First-principles data

MoNS in R-3m was studied in r2SCAN meta-GGA, where its electronic permittivity by r2SCAN equals 13.23.